Computed values

We ran PBEsol on the (11-20) face of SnGe2S3 (space group P3m1) (5.8 Å film) and found that its E_vac − E_CBM is 4.03 eV.
When a 2D slab of CdCl2-type cobalt(II) chloride (1 layer) is calculated with HSE06 (remark: doubtful: the differences between the cells may be largely numerical noise or rounding), the E_vac − E_CBM is 3.97 eV.
When a 2D slab of BN (boron nitride) is calculated with PBE+D3, the E_vac − E_CBM is 1.21 eV.
We ran LDA on the (010) face of InAl3AsBi3 (space group Cm) (4.4 Å film) and found that its E_vac − E_CBM is 3.73 eV.